DFT results

We ran LC-ωPBE-D3(BJ)/SMD//B3LYP-D4 on the NbO(OH)₂-NHNbO(OH)₂ + OH⁻ reaction in water (Nb–N cleavage, cluster model of an oxidized Nb nitride surface) (3 further explicit waters, etchant at 1 mol/L, hydrolysis) (remark: this method missed its lab check; the change with temperature is unreliable; the metal has fewer neighbors than in many solids, so may react far more easily than its film; the metal may hold too few waters; ωB97M-V's barriers on metals are below measured ones; forms with a further bridge, which can be much lower, were left out) and found that its log10 of the Eyring rate per bond in s⁻¹ (80 °C, 1 mol/L of etchant) is 4.5.
We ran transition-state theory on rev-vdW-DF2//r2SCAN+rVV10 on the reaction MoO2Cl2 → MoO2Cl* + Cl* at a full inhibitor layer of isopropanol (bound by iPrOH → C3H7O* + ½ H2; 3.9 per nm²) on Mo (110), bare (1.54 nm² cell, gas at 10 Pa) (remark: not checked against measurements; an upper limit; the inhibitors move aside, over an unknown barrier; with estimated vibrations) and found that its log10 of the reaction probability per collision (400 °C) is 0.0.
We ran B2GP-PLYP-D3(BJ)//ωB97X-D3(BJ) on the capture of a free electron by vapor-phase SiH(NH<sub>2</sub>)<sub>3</sub> with dissociation to SiH(NH<sub>2</sub>)<sub>2</sub>⁻ + NH<sub>2</sub> (remark: not checked against measurements) and found that its thermochemical threshold energy at 0 K is 3.98 eV.
We ran HSE06 on r2SCAN geometries on an O atom (bonded to 1 In and 2 Ga; 3.87 Å from the defect) at an O vacancy holding one H (charge +1; as H on metal; the missing O was bonded to 1 In and 2 Ga; nearest metals Ga at 1.8 Å, Ga at 2.0 Å, In at 2.5 Å, In at 3.2 Å and Zn at 3.2 Å) in a-InGaZnO<sub>4</sub> obtained at a quenching rate of 270 K ps⁻¹ (remark: such values missed their lab check; a learned potential made the glass; includes a lasting rearrangement of the glass) and found that its quadrupole coupling C_Q of ¹⁷O is 6.63 MHz.
We ran CCSD(T)//ωB97X-D3(BJ) on the gas-phase dissociative ionization e⁻ + RuCl2(OH) → RuCl2⁺ + OH + 2 e⁻ (remark: not checked against measurements; a ground state's spin is unsure) and found that its thermochemical threshold energy at 0 K is 12.24 eV.
When the reaction Ni(acac)2(g) + 4 SiH2Cl2(g) → NiSi2(s) + 2 CH3C(O)CHCCH2(g) + 2 SiCl2(g) + H2(g) + 4 HCl(g) + 2 H2O(g) (acac: acetylacetonate) is calculated with optB88-vdW//rev-vdW-DF2 (remark: this method missed its lab check, putting depositions too far uphill), the electronic reaction energy is 8.47 eV, the reaction free energy with each gas at 1 bar (200 °C) is 3.74 eV, the reaction free energy with each gas at 1 bar (300 °C) is 2.82 eV and the reaction free energy with each gas at 1 bar (400 °C) is 1.91 eV.
When the aqueous [RuO(HO<sub>2</sub>)(O<sub>2</sub>)(OH)(H<sub>2</sub>O)] complex (trigonal bipyramidal, triplet, ligand bound by 2 O, protonated at O; ligand, in any protonation state: peroxide) is calculated with ωB97M-V/SMD//B3LYP-D4 with no outer waters (remark: a ligand is largely a radical, so the oxidation state is only formal), the intrinsic atomic orbital charge on Ru is 1.63 e, the intrinsic atomic orbital charge on the O2 ligand is -0.57 e, the intrinsic atomic orbital charge on the HO2 ligand is -0.35 e, the intrinsic atomic orbital charge on the oxo ligand is -0.50 e, the intrinsic atomic orbital charge on the hydroxide ligand is -0.37 e and the intrinsic atomic orbital charge on the water ligand is 0.17 e.
When Co at an interstitial site (Co<sub>i</sub>) in alpha-aluminum oxide (in the lowest form on its migration path) is calculated with r2SCAN meta-GGA (remark: not checked against measurements), the relaxation volume (charge +1, Fermi level at the valence band top) is 10.4 Å³ and the relaxation volume (charge +1, Fermi level at the conduction band bottom) is 18.4 Å³.
When wurtzite Al<sub>0.75</sub>Sc<sub>0.25</sub>N with 2.08% of the anions replaced by P (stress-free, one quasi-random Al36Sc12PN47 cell) is calculated with DFT-LDA, the static permittivity perpendicular to c (at fixed strain) is 9.62 and the static permittivity along c (at fixed strain) is 13.08.
We ran r2SCAN meta-GGA on an Y dopant on a Hf site (Y<sub>Hf</sub>) in HZO (HfZrO<sub>4</sub>) in #7 (an ordered alloy, in its lowest form at each charge) (remark: not checked against measurements) and found that its lowest principal value of the elastic dipole (positive if it expands the crystal) (charge -1, Fermi level at the valence band top) is 7.0 eV, its middle principal value of the elastic dipole (positive if it expands the crystal) (charge -1, Fermi level at the valence band top) is 10.2 eV and its highest principal value of the elastic dipole (positive if it expands the crystal) (charge -1, Fermi level at the valence band top) is 13.3 eV.
We ran HSE06 on r2SCAN geometries on a Zn atom (bonded to 4 O; 3.45 Å from the defect) at an O vacancy holding one H (charge -1; as H on metal; the missing O was bonded to 2 In, 1 Ga and 1 Zn; nearest metals In at 2.0 Å, Zn at 2.0 Å, Ga at 2.5 Å, In at 2.6 Å and Zn at 3.1 Å) in amorphous 1:3:6 indium-gallium-zinc oxide (remark: such values missed their lab check; a learned potential made the glass; the structure isn't a minimum in HSE06; metals trap two of the electrons, and in HSE06 such forms are almost never as stable as charge +1; includes a lasting rearrangement of the glass) and found that its quadrupole coupling C_Q of ⁶⁷Zn is 51.9 MHz.
We ran HSE06 hybrid DFT on the complex formed by substitutional Mg and substitutional As (Mg<sub>C</sub>–As<sub>C</sub>) in cubic diamond (carbon) (in its lowest form at each charge) and found that its transition level above the valence band top at a hydrostatic volume change of -1.5% (0/-1) is 3.320 eV, its transition level above the valence band top at a hydrostatic volume change of +1.5% (0/-1) is 3.207 eV, its transition level above the valence band top at -2% biaxial strain in the (001) plane in the most favourable orientation (0/-1) is 3.251 eV, its transition level above the valence band top at +2% biaxial strain in the (001) plane in the most favourable orientation (0/-1) is 2.878 eV, its transition level above the valence band top at -1% strain under uniaxial stress along [110] in the most favourable orientation (0/-1) is 3.290 eV and its transition level above the valence band top at +1% strain under uniaxial stress along [110] in the most favourable orientation (0/-1) is 3.207 eV.
We ran transition-state theory on ωB97M-V//r2SCAN+rVV10 on the reaction RuCpEt(CO)2 → Ru(C5H5)Et(CO)* + CO (RuCpEt(CO)2 = dicarbonyl(cyclopentadienyl)(ethyl)ruthenium) on AlN(0001), with NH2 on three in four of the top Al atoms and NH3 on the rest (1.00 nm² cell, gas at 10 Pa) (remark: r2SCAN+rVV10 missed its lab check on sticking probabilities; a lower path may exist; the polar slab has an unscreened field) and found that its log10 of the net rate per site in s⁻¹, ignoring competing reactions (150 °C) is -15.2, its log10 of the net rate per site in s⁻¹, ignoring competing reactions (250 °C) is -12.3, its log10 of the net rate per site in s⁻¹, ignoring competing reactions (350 °C) is -10.3 and its log10 of the net rate per site in s⁻¹, ignoring competing reactions (450 °C) is -8.9.
We ran RPBE//r2SCAN+rVV10 on the reaction SiMe3(NHSiMe3) → C6H18NSi2* + H* (by C-H scission; SiMe3(NHSiMe3) = hexamethyldisilazane) on bare Cu(111) (0.88 nm² cell) (remark: r2SCAN+rVV10 missed its lab check on barriers; crowded by its periodic images) and found that its activation barrier (from the adsorbed state) is 1.76 eV and its transition-state energy (relative to the separated reactants) is 2.33 eV.
When the surface reaction HF(ads) → F(ads) + H(ads) on Rh(111) is calculated with harmonic transition-state theory on r2SCAN+rVV10//rev-vdW-DF2 (remark: the same calculation in rev-vdW-DF2 missed its lab check on barriers; the slab's lower magnetic state isn't used), the log10 of the forward rate constant in s⁻¹ (200 °C) is 7.8, the log10 of the forward rate constant in s⁻¹ (300 °C) is 8.5, the log10 of the forward rate constant in s⁻¹ (400 °C) is 9.0, the log10 of the backward rate constant in s⁻¹ (300 °C, per site at unit coverages) is 5.6 and the log10 of the reaction probability per collision from the gas (300 °C) is -2.8.
When the exchange reaction TiCl<sub>4</sub>(g) + SiH<sub>2</sub>I<sub>2</sub>(g) → TiCl<sub>3</sub>I(g) + SiH<sub>2</sub>ClI(g) is calculated with ωB97X-D3(BJ), the Ti-Cl distance (reacting bond in the first reactant) is 2.16 Å, the Ti-Cl Mayer bond order (reacting bond in the first reactant) is 1.20, the Hirshfeld charge on the Ti in the first reactant is 0.42 e, the Si-I distance (reacting bond in the second reactant) is 2.41 Å, the Si-I Mayer bond order (reacting bond in the second reactant) is 1.18 and the Hirshfeld charge on the Si in the second reactant is 0.24 e.
We ran r2SCAN+SOC on Zr<sub>2</sub>Ir in #140 (r2SCAN structure) (remark: the lattice has imaginary phonons at 295 K in one or more functionals) and found that its product ρλ of resistivity and mean free path (constant mean free path, along a) is 15.7 ×10⁻¹⁶ Ω m², its product ρλ of resistivity and mean free path (constant mean free path, along c) is 14.5 ×10⁻¹⁶ Ω m² and its product ρλ of resistivity and mean free path (constant mean free path, from the conductivity's mean over directions) is 15.3 ×10⁻¹⁶ Ω m².
We ran PBEsol + Boltzmann transport on CaCu5-type YCu5 in P6/mmm (remark: the same calculation in r2SCAN missed its lab check) and found that its electron mean free path at 295 K, as ρλ over the phonon-limited resistivity (along a) is 9.85 nm, its electron mean free path at 295 K, as ρλ over the phonon-limited resistivity (along c) is 10.2 nm, its current-weighted electron mean free path at 295 K (along a) is 10.6 nm and its current-weighted electron mean free path at 295 K (along c) is 10.9 nm.
We ran r2SCAN+rVV10 on the reaction O-Hf(NEt2)3* + H2O + H2O → O-Hf(NEt2)2(OH)* + HNEt2 + H2O (co-reactant's ligand exchange; following O-H* + Hf(NEt2)4 → O-Hf(NEt2)3* + HNEt2; the grafted Hf is bonded to one O and one OH of the surface) on SiO<sub>2</sub>(101) surface (α-cristobalite) bearing 4.9 OH/nm² as single silanols (1.63 nm² cell) (remark: not checked against measurements; other bonds change too) and found that its reaction energy (from the separated reactants to the separated products) is -1.36 eV, its reaction energy (from the separated reactants to the adsorbed products, before desorption) is -2.05 eV and its desorption energy of both gaseous products is 0.69 eV.
When charge-compensated La/Si co-doped polar orthorhombic ZrO<sub>2</sub> (Pca2_1) with La on 6.25% and Si on 3.12% of cation sites and vacancies on 1.56% of O sites (stress-free, one quasi-random Zr29La2SiO63 cell, uniform polarization reversal through the tetragonal structure) is calculated with GGA-PBEsol (remark: the same calculation in r2SCAN+rVV10 missed its lab check; probably an upper bound; real films switch at far lower fields), the intrinsic coercive field from the path's steepest slope (forward) is 9.1 MV/cm and the intrinsic coercive field from the path's steepest slope (backward) is 7.2 MV/cm.
When an O atom (neighbours In at 2.04 Å (which has 5 O), In at 2.11 Å (5 O), In at 2.15 Å (6 O); 2.53 Å from the defect) at an O vacancy holding two H (charge 0; as two H on metals; the missing O was bonded to 3 In and 1 Ga; nearest metals Ga at 1.8 Å, In at 2.3 Å, In at 2.7 Å, In at 2.7 Å and In at 3.4 Å) in amorphous 3:1:1 indium-gallium-zinc oxide is calculated with r2SCAN ΔSCF (remark: not checked against measurements; a learned potential made the glass), the core-level O 1s binding-energy shift (relative to its element's mean in the defect-free film) is -0.50 eV.
We ran transition-state theory on HSE06-D3(BJ)//r2SCAN+rVV10 on tetrakis(ethylmethylamido)hafnium adsorbed on amorphous WO<sub>3</sub> surface bearing 4.1 OH groups per square nanometer, a model of the native oxide on W metal (1.46 nm² cell) (remark: not checked against measurements; one patch of a glass that a learned potential made) and found that its Arrhenius activation energy of molecular desorption (250 °C) is 1.66 eV, its log10 of the rate constant of molecular desorption in s⁻¹ (150 °C) is 2.2, its log10 of the rate constant of molecular desorption in s⁻¹ (250 °C) is 6.0, its log10 of the rate constant of molecular desorption in s⁻¹ (350 °C) is 8.5 and its log10 of the rate constant of molecular desorption in s⁻¹ (450 °C) is 10.4.
We ran DFT-LDA on wurtzite AlN with Be on 16.7% of the cation sites and Zr on 16.7% of the cation sites (stress-free, one quasi-random Al32Be8Zr8N48 cell, single domain) (remark: not checked against measurements) and found that its elastic constant C11 is 307 GPa, its elastic constant C12 is 148 GPa, its elastic constant C13 is 135 GPa, its elastic constant C33 is 260 GPa and its elastic constant C44 is 102 GPa.
When an Ag monomer on Pt(111) is calculated with transition-state theory on PBEsol with r2SCAN+rVV10's prefactor (remark: the same calculation in r2SCAN+rVV10 missed its lab check on barriers), the rate per path of hopping in the easiest direction (25 °C) is 9.1e+09 s⁻¹ and the rate per path of hopping in the easiest direction (100 °C) is 2.6e+10 s⁻¹.